Calculated properties

Formula; Symmetry; System; Functional; Remark; Result
rutile MgF2; P42/mnm; Br on F's site; hybrid DFT (HSE06); "the carriers may be the host's own; a charge may not be stable"; highest stable charge state 4 e
non-crystalline In–Ga–Zn oxide with [In]:[Ga]:[Zn] = 1:1:4; -; O atom (bonded to 4 Zn at 1.94 to 1.99 Å), defect-free, melt-quenched sample 6; LAK on r2SCAN geometries; "such values missed their lab check; a learned potential made the glass; the sign means little, as η is near 1"; ¹⁷O NMR quadrupolar coupling parameter C_Q -1.95 MHz
RhSi; Pnma, No. 62; K diffusion by exchange with a vacancy, substitutional on the Si site, paired with a Si vacancy, b < a < c setting, chemical potentials limited by the elemental phases or spontaneous vacancy formation, competing compounds neglected; RPBE on r2SCAN geometries; "the same calculation in r2SCAN missed its lab check; diffusion in real samples may be far faster"; "Rh-rich activation energy for diffusion via equilibrium vacancies 1.70 eV; Si-rich activation energy for diffusion via equilibrium vacancies 3.28 eV"
the aqueous equilibrium [Ge(H2O)4]²⁺ + C3H2O4²⁻ ⇌ [Ge(C3H2O4)(H2O)] + 3 H2O; -; ligand, in any protonation state: malonate; r2SCAN-D4/SMD//B3LYP-D4 with 12 explicit outer waters; "the same calculation in ωB97M-V/SMD missed its lab check; the method's mean absolute error on like measurements is 2.9 log units"; binding constant expressed as log10 K at 25 °C 10.1
α-cristobalite SiO₂(101) surface with 4.9 single silanol groups per nm²; -; band of the O-H stretch of weakly hydrogen-bonded OH bonded to Si and Zn (one mode per cell) at the reacting site after the step Zn-O-H* + Hf(NMe2)4 → Zn-O-Hf(NMe2)3* + HNMe2 (earlier: ZnMe2 binds at O-H and loses Me as CH4, then H2O replaces the grafted group's Me with OH, releasing CH4), lateral cell size 1.6 nm²; rev-vdW-DF2; "such values missed their lab check in r2SCAN+rVV10; the product may have lower forms"; harmonic frequency ω 3460 cm-1
non-crystalline In–Ga–Zn oxide with [In]:[Ga]:[Zn] = 5:1:6; -; "Zn atom (neighbours O at 1.95, 1.97 and 1.98 Å; H at 1.66 Å; nearest metal Zn at 2.92 Å; 1.66 Å from the defect) at an O vacancy holding two H (charge +2; as one H on metal and a hydroxyl; the missing O was bonded to 1 In and 2 Zn; nearest metals Zn at 1.9 Å, Zn at 2.0 Å, In at 2.2 Å, Zn at 2.7 Å and Zn at 3.1 Å)"; LAK on r2SCAN geometries; "such values missed their lab check; a learned potential made the glass"; "⁶⁷Zn NMR quadrupolar coupling parameter C_Q 11.9 MHz; asymmetry parameter of the nuclear quadrupole interaction 0.73"
amorphous gallium zinc oxide with an atomic Ga:Zn ratio of 2:1; -; O atom (bonded to 2 Ga and 1 Zn at 1.84 to 2.05 Å), defect-free, melt-quenched sample 5; LAK on r2SCAN geometries; "such values missed their lab check; a learned potential made the glass"; ¹⁷O NMR quadrupolar coupling parameter C_Q -4.93 MHz
surface reaction Zr(CH₃)₂* → Zr(CH₂)(CH₃)* + H* on aluminum-terminated D023-ZrAl₃(110); -; -; RPBE//rev-vdW-DF2; this method puts whole depositions too far uphill; ΔEr (each adsorbed species calculated separately) 0.26 eV
baddeleyite-type HfO₂; -; complex formed by a substitutional Zr impurity at the Hf site and a substitutional La impurity at the Hf site (Zr(Hf)–La(Hf)), charge +2, spin 3/2, about C1 symmetry, nucleus: O with 1 O at 2.10 Å and 4 Hf at 2.20 to 2.45 Å, 8.04 Å from the atom with the most spin; DD-PBE0 on HSE06 geometries; -; "isotropic ¹⁷O HFCC -24.0 MHz; uniaxial hyperfine constant b of the oxygen-17 nucleus (A∥ = a + 2b) -24.1 MHz; ¹⁷O quadrupole coupling constant -7.09 MHz; spin density integrated over the atom's Voronoi cell 0.445 electrons"
amorphous indium gallium oxide with an atomic In:Ga ratio of 2:1; -; O atom (bonded to 1 In and 2 Ga at 1.89 to 2.13 Å), defect-free, melt-quenched sample 6; LAK on r2SCAN geometries; "such values missed their lab check; a learned potential made the glass"; ¹⁷O NMR quadrupolar coupling parameter C_Q 4.52 MHz
polar orthorhombic (Pca21) ZrO2 with Zn on 6.25% of the cation sites and W on 6.25% of the cation sites; -; stress-free, one quasi-random Zr28Zn2W2O64 cell; DFT (PBEsol); not checked against measurements; "Hill-averaged bulk modulus 188 GPa; modulus of rigidity (Hill average) 91 GPa"
S₂Zr; P3̄m1, No. 164; 1T, (0001)[1̄100] shear, other stresses relaxed; rev-vdW-DF2; "the same calculation in r2SCAN+rVV10 missed its lab check; the indices depend on the axes' setting, which may be turned 180° about c from the usual one"; ideal shear strength (ISS) taken as the first peak in true stress 0.90 GPa
3C-SiC crystal (F-43m) with 1.5×10²¹ vanadium atoms per cubic centimeter incorporated on 3.12% of its silicon sites; -; periodically repeated neutral impurity with -42m point symmetry, at the pure host's r2SCAN lattice constants, SOC not included; DFT (r2SCAN); "not checked against measurements; another form is close in energy, and other methods may prefer it"; "conduction band velocity normalized to the undoped band's at the level one electron per dopant would reach (corrected for the dopant array's band folding) 0.83; retained spectral weight (unfolded conduction band, at the level for 1 electron/dopant) 76 %; V contribution to the conduction band at the energy reached by filling it with one electron per dopant 26 %; CB weight on replaced host atom (undoped, at EF for n = N_dopant) 2.3 %"
TiN; Fm-3m; interstitial Cd; PBEsol on r2SCAN geometries; "not checked against measurements; it pushes an atom of Ti off its site"; E_sol(Cd) vs. bulk Cd 14.24 eV
In-substituted wurtzite GaN (8.33% cation-site substitution); -; uniform switching path through layered-hexagonal, (0001) film, ε_biax = +3%, one quasirandom Ga₄₄In₄N₄₈ cell; HSE06 on r2SCAN+rVV10 geometries; not checked against measurements; polarization reversal barrier 434.0 meV per formula unit
Si-Ge bond oxidation in an aqueous medium with HO₂⁻ as the oxidant (SiGe represented by a Si(OH)₂F-GeH₃ cluster); -; 3 additional explicit water molecules, 1 M etchant, stepwise oxidation; LC-ωPBE-D3(BJ)/SMD//B3LYP-D4; "this method missed its lab check; the vibrations don't confirm a saddle; ωB97M-V's barriers for Ge and SiGe are far above those from measured etch rates"; "Gibbs free energy of activation ΔG‡ at 25 °C for the greatest climb from the reactants or any previously reached minimum 49.8 kJ/mol; log10 of the reaction rate per bond in 1/s from the Eyring equation at 25 °C with 1 M etchant 4.1"
3C-CSi; F4̄3m, No. 216; substitutional Au impurity at the Si site (Au(Si)), total magnetization (μB): 2 for q = +1, 3 for q = 0; DFT (r2SCAN); such values missed their lab check; "Franck–Condon relaxation energy in charge state +1 after a vertical transition from charge state 0 0.18 eV; Huang–Rhys factor in charge state +1, starting from the geometry of charge state 0 2.7; effective phonon energy at charge +1, +1/0 configuration coordinate 49 meV; Franck–Condon relaxation energy in charge state 0 after a vertical transition from charge state +1 0.20 eV; Huang–Rhys factor in charge state 0, starting from the geometry of charge state +1 2.9; effective phonon energy at charge 0, +1/0 configuration coordinate 55 meV"
rutile GeO2; P42/mnm; Rh on Ge's site, charge +1, spin 1, about D2h symmetry, nucleus: Ge with 6 O at 1.85 to 1.90 Å, 3.47 Å from the atom with the most spin, mean of 4 alike; hybrid DFT (HSE06); the isotropic part lacks core polarization; "a_iso(⁷³Ge) 1.15 MHz; ⁷³Ge anisotropic hf coupling A_aniso (A∥ = A_iso + 2A_aniso) -0.08 MHz"
gas-phase proton-transfer reaction TaCl₂F₃ + HCl → TaCl₃F₂ + HF; -; -; transition-state theory with Eckart tunneling on ωB97M-V//ωB97X-D3(BJ); this method missed its lab check on rates; "log10 k_HPL at 100 °C (k in cm³/molecule/s) -17.1; log10 k_HPL at 200 °C (k in cm³/molecule/s) -16.3; log10 k_HPL at 300 °C (k in cm³/molecule/s) -15.8; log10 k_HPL at 400 °C (k in cm³/molecule/s) -15.4"
uncoated wurtzite-phase ZnO (101̄0); -; ordered monolayer of the carboxylic acid C13H10O2 (R-COOH → RCOO* + H*, R = biphenyl-4-yl, H* on a surface anion), surface density 2.98 molecules per nm², 1 in each cell; r2SCAN+rVV10 on rev-vdW-DF2 geometries; not checked against measurements; energy of reaction per attached molecule starting from the unfunctionalised substrate and the gas (negative if downhill) -3.24 eV
4-atom Fe nanocluster on ML h-BN; -; lowest total energy among the structures sampled, no cluster-surface reaction; HSE06+D3(BJ)//r2SCAN+rVV10; the same calculation in r2SCAN+rVV10 missed its lab check; "−E_form per atom of the adsorbed cluster, relative to isolated adatoms (positive = stable) 1.20 eV; per-atom atomization energy of the supported cluster, to free atoms and the bare surface 1.24 eV; fragmentation energy, N → 2 + 2 atoms, both fragments adsorbed 2.68 eV"
orthorhombic S₃Sb₂; -; substitutional Br impurity at the S site (Br(S)), 4c site, 3 antimony neighbours, average distance 2.75 Å, chemical potentials fixed at the pure-element values; hybrid DFT (HSE06); not checked against measurements; "formation energy for EF in the middle of the band gap -0.37 eV; defect charge state q (EF at midgap) 1 e; defect formation energy at the valence band maximum (q = +1) -1.29 eV; defect formation energy at the valence band maximum (q = -1) 1.67 eV"
rutile O₂Ti; -; substitutional Zn impurity at the Ti site (Zn(Ti)), net magnetization 0 μB (q = 0), 1 μB (q = -1), metastable geometry for q = -1; DD-r2SCAN; "one charge is never the lowest (negative U); depends on the cell's size"; "mass-weighted lattice relaxation ΔQ between the 0 and -1 charge states 1.22 amu^½ Å; largest atom displacement on changing charge state, 0/-1 0.09 Å"
rhombohedral LaAlO3; R-3c; interstitial Co; hybrid DFT (HSE06); -; "shortest Co–O separation, defect charge +3 1.78 Å; shortest Co–O separation, defect charge +2 1.81 Å; shortest Co–O separation, defect charge +1 1.91 Å; shortest Co–O separation, defect charge 0 2.04 Å"
Pd₂Si; P6̄2m, No. 189; Fe₂P prototype, [101̄0] tensile loading, all other stresses zero; DFT (r2SCAN); past the first instability in r2SCAN; "separation of the palladium–silicon neighbours most extended by the load at 35% applied tensile strain 3.557 Å; separation of the palladium–silicon neighbours most extended by the load at 37.5% applied tensile strain 3.666 Å; separation of the palladium–silicon neighbours most extended by the load at 40% applied tensile strain 3.773 Å; separation of the palladium–silicon neighbours most extended by the load at 42.5% applied tensile strain 3.880 Å; separation of the palladium–silicon neighbours most extended by the load at 45% applied tensile strain 3.989 Å; separation of the palladium–silicon neighbours most extended by the load at 47.5% applied tensile strain 4.106 Å"
ring species CH(SiI₂)CHCHCHCH adsorbed on HfSi(210) with Si as the outermost layer (b axis shortest, a axis longest); -; -; rev-vdW-DF2; -; "shortest interfacial I–Hf bond, adsorbate I to surface Hf 2.98 Å; shortest interfacial Si–Hf bond, adsorbate Si to surface Hf 2.59 Å; shortest interfacial C–Hf bond, adsorbate C to surface Hf 2.64 Å; longest I–Si bond in the adsorbed species 2.79 Å; adsorbate Si–C bond length 2.00 Å; largest C-C bond length inside the adsorbate 1.48 Å"
AlN; -; complex formed by an Al monovacancy and a substitutional Si impurity at the Al site (V(Al)–Si(Al)), total magnetization (μB): 3 for q = +1, 2 for q = 0; HISS; the spin is unsure; "mass-weighted lattice relaxation ΔQ between the +1 and 0 charge states 1.08 amu^½ Å; largest atom displacement on changing charge state, +1/0 0.10 Å"
Cl substituting for Ti at the coincidence interface of C54 TiSi₂(001) with N-terminated TiN(111); -; solute density one per 1.38 nm², 7:19 coincidence cell, 4.2° rotation, TiN strained by -3.1% and -3.6%, cell setting with a shortest and c longest; RPBE; "the same calculation in r2SCAN missed its lab check; an idealized interface, with no sites tried inside the TiN; the fracture surfaces are metastable; a lower, rearranged form isn't counted; may depend strongly on the coverage; the conductor would break within itself first"; Rice-Wang change in work of separation per solute atom, solute on the TiSi₂ fracture surface (negative if embrittling) -4.55 eV
Al(C2H5)3 adsorbed on Al-terminated θ-CuAl2(001) precovered with 3.3 (Cp) per nm²; -; simulation cell of 1.83 nm² in the surface plane; optB88-vdW//rev-vdW-DF2; the same calculation in rev-vdW-DF2 missed its lab check on clean surfaces; adsorption energy (negative values indicate binding) -1.25 eV
beta-N₄Si₃; -; complex formed by a substitutional C impurity at the Si site and a substitutional Al impurity at the Si site (C(Si)–Al(Si)), total magnetization (μB): 0 for q = -1, 1 for q = -2; DD-r2SCAN; "the pair isn't bound at some charges; from an extrapolated curve; such barriers missed their lab check, and real ones can be far lower"; classical electron trapping barrier from configuration-coordinate potential energy curves, defect charge -1 before capture 0.05 eV
non-crystalline In–Ga–Zn oxide with [In]:[Ga]:[Zn] = 1:2:1; -; "O atom (bonded to 1 In, 2 Ga and 1 Zn; 2.90 Å from the defect) at interstitial H (charge -1; as H on metal; nearest metals Ga at 1.5 Å, Ga at 2.6 Å, Ga at 2.8 Å, Ga at 3.4 Å and Zn at 3.4 Å)"; DFT (r2SCAN); "such values missed their lab check; a learned potential made the glass; usually not the lowest form at this charge; includes a lasting rearrangement of the glass"; "¹⁷O NMR quadrupolar coupling parameter C_Q 2.93 MHz; asymmetry parameter of the nuclear quadrupole interaction 0.61"
non-crystalline In–Ga–Zn oxide with [In]:[Ga]:[Zn] = 4:1:1; -; "Ga atom (bonded to 4 O; 2.81 Å from the defect) at interstitial H (charge +1; as a hydroxyl; nearest metals In at 2.4 Å, In at 2.6 Å, In at 2.7 Å, Ga at 2.8 Å and Ga at 2.8 Å)"; LAK on r2SCAN geometries; "such values missed their lab check; a learned potential made the glass; includes a lasting rearrangement of the glass"; ⁷¹Ga quadrupolar coupling constant C_Q -29.6 MHz